Computed values

Q: What does optB88-vdW//r2SCAN+rVV10 give for tetrakis(dimethylamido)molybdenum adsorbed on AlN(0001) slab in which three of every four top aluminum atoms carry NH2 and the fourth carries NH3 (1.00 nm² cell) (remark: not checked against measurements; the polar slab has an unscreened field)?
A: The adsorption energy for molecular (undissociated) adsorption, negative if favorable is -0.85 eV.

Q: What does rev-vdW-DF2//r2SCAN+rVV10 give for bis(ethylcyclopentadienyl)ruthenium adsorbed on a full inhibitor layer of 3-hexyne (bound by hexyne → C6H9* + ½ H2; 2.8 per nm²), less one molecule per cell, on pristine TiN(100) (1.78 nm² cell) (remark: not checked against measurements; its electronic state is in doubt)?
A: The adsorption energy for molecular (undissociated) adsorption, negative if favorable is -0.90 eV.

Q: What does HSE06-D3(BJ)//r2SCAN+rVV10 give for H2 adsorbed on Si(100)-(2×1), with one H on each dimer atom (1.18 nm² cell) (remark: not checked against measurements)?
A: The adsorption energy for molecular (undissociated) adsorption, negative if favorable is -0.08 eV.

Task: estimate the rev-vdW-DF2//r2SCAN+rVV10 result for tricarbonyl(trimethylenemethane)ruthenium adsorbed on a full inhibitor layer of bis(dimethylamino)dimethylsilane (bound by SiMe2(NMe2)2 + H* → SiC4H12N* + C2H7N; 2.0 per nm²) on amorphous TiO2 with 4.1 OH per nm² (1.46 nm² cell) (remark: not checked against measurements; one patch of a glass that a learned potential made).
Answer: adsorption energy for molecular (undissociated) adsorption, negative if favorable -0.50 eV

Task: estimate the ωB97M-V//r2SCAN+rVV10 result for (cyclopentadienyl)tris(dimethylamido)hafnium adsorbed on NH2/OH/NH-terminated amorphous Si2N2O (1.7, 3.4 and 3.4 groups/nm², respectively) (1.18 nm² cell) (remark: not checked against measurements; one patch of a glass that a learned potential made; the slab has a lower form).
Answer: adsorption energy for molecular (undissociated) adsorption, negative if favorable -1.03 eV

Q: What does rev-vdW-DF2//r2SCAN+rVV10 give for MoOCl4 adsorbed on a full inhibitor layer of butanethiol (bound by BuSH → C4H9S* + ½ H2; 5.9 per nm²), less one molecule per cell, on bare Mo(110) (1.54 nm² cell) (remark: not checked against measurements; its electronic state is in doubt; the inhibitors move aside, over an unknown barrier)?
A: The adsorption energy for molecular (undissociated) adsorption, negative if favorable is -4.45 eV.

Q: What does optB88-vdW//r2SCAN+rVV10 give for tricarbonyl(trimethylenemethane)ruthenium adsorbed on a full inhibitor layer of methanethiol (bound by MeSH → CH3S* + ½ H2; 6.3 per nm²), less one molecule per cell, on Ru(0001) (clean surface) (1.57 nm² cell) (remark: not checked against measurements)?
A: The adsorption energy for molecular (undissociated) adsorption, negative if favorable is -0.68 eV.

Task: estimate the optB88-vdW//r2SCAN+rVV10 result for tetrakis(dimethylamido)hafnium adsorbed on a full inhibitor layer of butylphosphonic acid (bound by BuPO3H2 + OH* → PC4H10O3* + H2O; 3.4 per nm²) on a-SiO2 slab with 4.1 surface OH per nm² (1.45 nm² cell) (remark: not checked against measurements; one patch of a glass that a learned potential made; the slab has a lower form).
Answer: adsorption energy for molecular (undissociated) adsorption, negative if favorable -1.11 eV

Task: estimate the optB88-vdW//r2SCAN+rVV10 result for MoCl5 adsorbed on a full inhibitor layer of methanethiol (bound by MeSH → CH3S* + ½ H2; 8.1 per nm²), less one molecule per cell, on bare W(110) (1.48 nm² cell) (remark: not checked against measurements; the adsorbed precursor is ionized, so this holds only at about one per cell; the reference layer relaxed to a lower form).
Answer: adsorption energy for molecular (undissociated) adsorption, negative if favorable -2.20 eV

Q: What does HSE06-D3(BJ)//r2SCAN+rVV10 give for tetrakis(dimethylamido)hafnium adsorbed on a full inhibitor layer of (diethylamino)trimethylsilane (bound by SiMe3(NEt2) + H* → SiC3H9* + C4H11N; 2.5 per nm²), less one molecule per cell, on a-HfO2 slab with 6.7 surface OH per nm² (1.19 nm² cell) (remark: not checked against measurements; one patch of a glass that a learned potential made)?
A: The adsorption energy for molecular (undissociated) adsorption, negative if favorable is -1.25 eV.

Task: estimate the rev-vdW-DF2//r2SCAN+rVV10 result for tricarbonyl(trimethylenemethane)ruthenium adsorbed on a full inhibitor layer of butanal (bound by butanal → C4H7O* + H*; 3.8 per nm²) on bare C54-phase TiSi2(001) (1.57 nm² cell) (remark: not checked against measurements; the inhibitors move aside, over an unknown barrier; the slab has a lower form).
Answer: adsorption energy for molecular (undissociated) adsorption, negative if favorable -0.58 eV

Q: What does optB88-vdW//r2SCAN+rVV10 give for MoCl5 adsorbed on a full inhibitor layer of 1-octanethiol (bound by OctSH + OH* → C8H17S* + H2O; 4.5 per nm²), less one molecule per cell, on amorphous Al2O3 with 7.2 OH per nm² (1.11 nm² cell) (remark: not checked against measurements; includes a rearrangement of the surface; one patch of a glass that a learned potential made; the slab has a lower form)?
A: The adsorption energy for molecular (undissociated) adsorption, negative if favorable is -1.32 eV.

Task: estimate the r2SCAN+rVV10 result for H2 adsorbed on a full inhibitor layer of (dimethylamino)trimethylsilane (bound by SiMe3(NMe2) + H* → SiC3H9* + C2H7N; 2.7 per nm²) on native oxide of molybdenum, modeled as amorphous MoO3 with 4.1 OH per nm² (1.46 nm² cell) (remark: this method missed its lab check on layers' densities and losses; one patch of a glass that a learned potential made).
Answer: adsorption energy for molecular (undissociated) adsorption, negative if favorable -0.01 eV

Task: estimate the r2SCAN+rVV10 result for tetrakis(dimethylamido)hafnium adsorbed on a full inhibitor layer of acetylacetone (enol) (bound by Hacac + OH* → C5H7O2* + H2O; 3.0 per nm²) on hydroxylated m-ZrO2(-111) surface (4.5 bridging OH/nm²) (1.33 nm² cell) (remark: not checked against measurements).
Answer: adsorption energy for molecular (undissociated) adsorption, negative if favorable -0.61 eV

Q: What does r2SCAN+rVV10 give for H2 adsorbed on a full inhibitor layer of bis(dimethylamino)dimethylsilane (bound by SiMe2(NMe2)2 → SiC6H17N2* + ½ H2; 0.7 per nm²) on bare Co(0001) (1.47 nm² cell) (remark: this method missed its lab check on layers' densities and losses; includes a rearrangement of the surface)?
A: The adsorption energy for molecular (undissociated) adsorption, negative if favorable is -0.14 eV.

Q: What does r2SCAN+rVV10 give for HfCl4 adsorbed on a full inhibitor layer of benzenethiol (bound by PhSH → C6H5S* + ½ H2; 5.4 per nm²) on Cu(111) (clean surface) (1.48 nm² cell) (remark: not checked against measurements)?
A: The adsorption energy for molecular (undissociated) adsorption, negative if favorable is -0.34 eV.